Q: What does r²SCAN give for a (1 0 0)-oriented surface of BaSbO₂Cl in Cmcm (11.6 Å film)?
A: The ionization potential is 4.96 eV.

Q: What does HSE give for a substitutional P impurity at the Te site (PTe) in Sn₃AsTe₂ in P1̄ (1 in 12) (remark: doubtful: it includes the strain energy of another functional's geometry)?
A: The substitution energy is 0.96 eV.

Task: estimate the r²SCAN result for a (0 1 0)-oriented surface of Ba₂IrPdIn₄ in Amm2 (4.5 Å film).
Answer: average nearest-neighbor distance ⟨dNN⟩ 2.761 angstrom, slab thickness between the outermost nuclei 2.630 angstrom and closest atom–atom distance 2.628 angstrom

Q: What does r²SCAN give for a neutral Au vacancy (VAu) (next to 6 Au and 6 Pt) in Pt₄Au₅ in I4/mmm (27-atom cell, Pt-rich)?
A: The formation energy is 1.04 eV.

Task: estimate the PET-OMat-S (machine-learned potential) result for a (101̄0)-oriented surface of Hf₃Zr₃AuSb₂ in P6̄2m (20.0 Å film).
Answer: E_surf 1.51 J/m^2

Task: estimate the r2SCAN+D3(BJ) result for a sheet of Sr₂SeBr₂ in R3̄m (3 layers).
Answer: cleavage energy Ecl 0.18 J/m^2

Task: estimate the LDA result for Hf₃PdNiAuAl₃ in P3.
Answer: DOS near EF (about ±0.4 eV) 0.549 states/eV per atom

Task: estimate the GGA-PBEsol result for a substitutional O impurity at the Al site (OAl) in C54 RuAl₂ (1 in 16).
Answer: substitution energy 1.75 eV

Task: estimate the PBEsol+SOC result for a (0 1 0)-oriented surface of CeY₃S₆ in P2₁/m (3.9 Å film).
Answer: E_surf 0.57 J/m^2

Task: estimate the rev-vdW-DF2 result for a (1 1 0)-oriented surface of Ti₃Ir in Fm3̄m (4.4 Å film).
Answer: WF 4.19 eV

Q: What does BEEF-vdW give for a substitutional Tl impurity at the In site (TlIn) (5-fold site) in CaAu₂In₂ in P1̄ (1 in 12) (remark: doubtful: it includes the strain energy of another functional's geometry)?
A: The substitution energy is 0.50 eV.

Task: estimate the optB88-vdW result for a neutral W antisite on the vanadium site (W_V) (site 2 of 2) in TaWV₂S₈ in P3m1 (36-atom cell).
Answer: DOS near EF (about ±0.4 eV) 0.460 states/eV per atom, spin polarisation of the electronic states near the Fermi level -7.23 %, net spin magnetisation per cell 2.505 μ_B and largest on-site spin moment 0.851 μ_B

Q: What does GGA-PBEsol give for a (1 1 0)-oriented surface of Y₄CoPd in C2/c (12.7 Å film)?
A: The WF is 3.31 eV.

Task: estimate the PET-OMat-S (machine-learned potential) result for a substitutional P impurity at the Te site (PTe) (next to 1 Cd and 3 Zn) in MgCd₂ZnTe₄ in R3m (1 in 16).
Answer: substitution energy 1.06 eV

Task: estimate the GGA-PBEsol result for a (1 1 1)-oriented surface of Ir₆Al₂B in Fm3̄m (18.1 Å film).
Answer: DOS near EF (about ±0.2 eV) 0.651 states/eV per atom

Task: estimate the r2SCAN+SOC result for Sc₃Ru₂Ir in P3̄m1.
Answer: theoretical energy band gap 0.00 eV

Q: What does HSE give for a neutral Ti antisite on the Te site (TiTe) (3-fold site) in Ti₄SnTe₈ in I4̄m2 (26-atom cell, from the pure elements) (remark: doubtful: it includes the strain energy of another functional's geometry)?
A: The formation energy is 2.55 eV.

Q: What does GGA-PBEsol give for the (010) surface of NaPSe3 in C2/m (11.5 Å film)?
A: The E_surf is 0.20 J/m^2.

Q: What does r2SCAN-L give for a neutral Y vacancy (VY) in Y₂Ir₃Zn in R3̄m (24-atom cell)?
A: The DOS near EF (about ±0.4 eV) is 0.760 states/eV per atom.

Q: What does r²SCAN give for a neutral interstitial O atom (Oᵢ) in In₂Ga₂P₃As in Fmm2 (32-atom cell, from the pure elements)?
A: The formation energy is -1.58 eV.

Q: What does r²SCAN give for a substitutional Ga impurity at the Ta site (GaTa) in Ta₂Co in I4/mcm (1 in 16)?
A: The DOS near EF (about ±0.4 eV) is 0.870 states/eV per atom.

Q: What does HSE give for a substitutional Cd impurity at the Sn site (CdSn) in TiCoSn in Pnma (1 in 8) (remark: doubtful: it includes the strain energy of another functional's geometry)?
A: The substitution energy is 1.45 eV.

Q: What does r²SCAN give for a neutral Se vacancy (VSe) (site 3 of 3) in Cd₄SnSe₅ in C2/m (30-atom cell)?
A: The avg. 1NN radial relaxation around the defect (+ outward, − inward) is 0.156 angstrom and the displacement d_max of the most displaced host atom is 0.166 angstrom.

Task: estimate the r²SCAN result for a neutral Au antisite on the Ba site (AuBa) in Ba₂Au₅As₃ in P4̄m2 (30-atom cell).
Answer: DOS near EF (about ±0.4 eV) 0.257 states/eV per atom